Calculated properties

Within r2SCAN, AgAl3Zn2 in No. 36 is found to have an ε2 at 3 eV excluding the intraband (Drude) term of 15 and an ε2 at 5 eV excluding the intraband (Drude) term of 2.8.